Computed values

*SiSiSi → *Si2 + *Si over Ru(10-15)
functional: RPBE//rev-vdW-DF2
remark: not checked against measurements; an adsorbate's atoms are at most weakly bonded to each other
surface reaction energy ΔE, each adsorbate in its own cell: -0.18 eV